First-principles data

With DFT (r2SCAN), we obtain for Ag3AsSe4 (Pmn21) a calculated VBM–CBM gap of 0.33 eV.
Calculations on intermetallic Pd8Ni3Pt (P1) with hybrid DFT (HSE06) (remark: doubtful: it includes the strain energy of another functional's geometry) yield a heat of formation of -0.19 eV/atom.
With DFT (r2SCAN), we obtain for a neutral Ti_As center (next to 3 Ti and 3 Zr) in Zr3TiSb2As2 (P3m1) (supercell of 32 atoms) an average outward movement of the atoms coordinating the defect site of -0.007 Å and a greatest distance moved by any host atom of 0.276 Å.
Calculations on a slab model of the (001) surface of intermetallic TiCo (approximately 8 Å thick) with hybrid DFT (HSE06) yield a N(E) within ~0.2 eV of E_F of 0.380 states/eV per atom.
With DFT (PBEsol), we obtain for a Sn_Sb center in A15 Ti3Sb (1 of 8 replaced) a substitutional energy of 0.34 eV.
With rev-vdW-DF2, we obtain for Sc3RhGaAl2SnGe (Pm) (remark: doubtful: it includes the strain energy of another functional's geometry) a mixing enthalpy with respect to Amm2 Sc3RhGaAl2Ge2 and Amm2 Sc3RhGaAl2Sn2 of 8.910 meV atom⁻¹.
Calculations on a Be_Al center in gallium aluminum arsenide (Ga4AlAs5) (I-4) (1 of 4 replaced) with DFT (r2SCAN) yield a unit-cell parameter a of 8.921 Å, a unit cell dimension c of 5.637 Å, an avg. dopant–NN distance (4 neighbors) of 2.286 Å and an atomic volume change ΔΩ/Ω_0 of -1.438 %.
Calculations on the (11-20) surface of pilsenite (Bi4Te3) (R-3m) (9.0 Å thick film) with DFT (LDA) yield an electron affinity of 4.32 eV.
Calculations on praseodymium rhodium silicide (PrRh2Si2) (I4/mmm) with SevenNet-l3i5 (machine-learned potential) yield a volume of 17.4 Å^3/atom.
Calculations on intermetallic Sr3Pd (Cmcm) with hybrid DFT (HSE06) yield a N(E) within ~0.4 eV of E_F of 0.582 states/eV per atom.
Calculations on MgZn2Al2 (I4/mmm) with PET-MAD-S 1.6 (machine-learned potential) yield a bulk modulus K of 72 GPa.
With DFT (PBEsol), we obtain for a neutral V_Au center (next to 4 Al, 6 Au, 1 Mg and 3 Sc) in intermetallic MgScAu4Al2 (R-3m) (supercell of 32 atoms) a N(E) within ~0.4 eV of E_F of 0.376 states/eV per atom.
Calculations on intermetallic Hf2Zr3Rh3(100) surface (Immm) (8.5 Å thick film) with hybrid DFT (HSE06) yield an electron work function of 3.79 eV.
Calculations on La substituting for Sc in ScCu2O4 (C2/c) (1 in 4) with PBEsol+DMFT (remark: doubtful: the cells may differ in a second way, such as a distortion that only some of them made, so their differences needn't come from the stated change) yield a max. long-lived d moment (PM state) of 0.641 μ_B and a maximum short-time (τ = 0) d-shell moment of 0.900 μ_B.
Calculations on Sb substituting for S in CuBSSe (Cc) (1 in 10) with DFT (PBEsol) (remark: doubtful) yield a total magnetic moment per cell of 0.184 μ_B and a largest atomic spin magnetic moment of 0.020 μ_B.
With PET-OMat-S (machine-learned potential), we obtain for a neutral V_Li center in LiGaI4 (lithium tetraiodogallate) (I-4) (supercell size: 48 atoms, reference: pure elements) a formation energy of 2.63 eV.
With DFT (LDA), we obtain for intermetallic YSc4(110) surface (I4/m) (5.2 Å thick film) (remark: doubtful: it includes the strain energy of another functional's geometry) a specific surface energy of 1.40 J/m².
Calculations on a neutral Ti-on-Ru antisite in Ti2RuZn (P4/mmm) (32-atom cell, from the pure elements) with PET-MAD-S 1.6 (machine-learned potential) yield a formation energy of 1.35 eV.
With DFT (r2SCAN), we obtain for substitutional vanadium on the W site in intermetallic TaW2Mo2 (R-3m) (1 of 14 replaced) a unit-cell parameter a of 4.503 Å, a unit cell dimension c of 13.73 Å, an avg. dopant–NN distance (8 neighbors) of 2.732 Å and an atomic volume change ΔΩ/Ω_0 of -0.451 %.
Calculations on intermetallic Nb8W(110) surface (I4/mmm) (6.9 Å thick film) with DFT (PBEsol) yield a N(E) within ~0.2 eV of E_F of 1.144 states/eV per atom.
With r²SCAN+SOC, we obtain for the (101) surface of KRh2As2 (I4/mmm) (11.4 Å film) an electron work function of 4.25 eV.
With HSE12s, we obtain for CuSnSbSe3(010) surface (P21/m) (8.0 Å thick film) an electron affinity of 4.40 eV.
With HSE12, we obtain for Fe substituting for Ni in CoPt4Ni4 (I4/mmm) (1 in 12) (remark: doubtful: the cells may be in different spin or electronic states, so their differences needn't come from the stated change) a N(E) within ~0.4 eV of E_F of 0.346 states/eV per atom, a spin polarization around the Fermi energy of -19.86 % and a total magnetic moment per cell of 25.75 μ_B.
Calculations on intermetallic CaPdBi(100) surface (Pnma) (14.8 Å thick film) with r²SCAN+SOC yield an electron work function of 3.90 eV.